Calculated properties

DFT-PBE run on Pd4S (P-421c), O substituting for S, 1 in 8 finished: N(E) within ~0.4 eV of EF = 0.672 states/eV per atom
DFT-PBEsol run on VOCl, neutral V vacancy in a sheet, 24-atom cell finished: N(E) within ~0.4 eV of EF = 0.682 states/eV per atom, spin polarization P close to the Fermi level = 96.63 %, total magnetization of the cell = 11 μB, largest single-site spin moment (m_max) = 1.225 μB
DFT-PBEsol run on cubic Pd3Ru (Pm-3m, cubic) finished: N(E) within ~0.4 eV of EF = 1.524 states/eV per atom, GH = 99.39 GPa, Hill Young's modulus EH = 261.8 GPa, highest Gamma-point phonon wavenumber of the calculated cell = 228.9 1/cm, free-carrier plasma energy averaged over all directions = 7.399 eV, ρ × λ (directional average) = 4.401 10⁻¹⁶ Ω m²
WC run on orthorhombic RuB2, substitutional iron impurity at the ruthenium site, 1 in 8 finished: N(E) within ~0.4 eV of EF = 0.279 states/eV per atom
DFT-PBE run on hexagonal Hf5Si3N (P6_3/mcm, hexagonal), substitutional zirconium impurity at the hafnium site (8-fold site), 1 in 20 finished: N(E) within ~0.4 eV of EF = 0.383 states/eV per atom
DFT (LDA) run on hexagonal Ru3Mo (P6_3/mmc, hexagonal), substitutional vanadium impurity at the molybdenum site, 25% V finished: N(E) within ~0.4 eV of EF = 0.994 states/eV per atom
DFT (LDA) run on rhombohedral ZrHfCN (R3m, rhombohedral) finished: N(E) within ~0.4 eV of EF = 0.240 states/eV per atom
WC run on orthorhombic FeNi3 (Cmmm, orthorhombic), substitutional copper impurity at the nickel site (next to 2 Fe and 10 Ni), 16.7% Cu finished: N(E) within ~0.4 eV of EF = 0.975 states/eV per atom, spin polarization P close to the Fermi level = -58.80 %, total magnetization of the cell = 8.271 μB, largest single-site spin moment (m_max) = 2.711 μB
DFT (LDA) run on trigonal Al3Ga3N5P (P3m1, trigonal), neutral interstitial aluminum, 36-atom cell finished: N(E) within ~0.4 eV of EF = 0.099 states/eV per atom
DFT (r2SCAN) run on cubic Cu6PtPd (Fm-3m, cubic) finished: N(E) within ~0.4 eV of EF = 0.357 states/eV per atom, GH = 55.72 GPa, Hill Young's modulus EH = 151.5 GPa, highest Gamma-point phonon wavenumber of the calculated cell = 253.5 1/cm
WC run on rhombohedral GaInPSb (R3m, rhombohedral), substitutional lead impurity at the indium site, 1 in 7 finished: N(E) within ~0.4 eV of EF = 0.179 states/eV per atom
LDA (VWN) run on T2-V5B2Si, substitutional chlorine impurity at the boron site, 25% Cl finished: N(E) within ~0.4 eV of EF = 0.539 states/eV per atom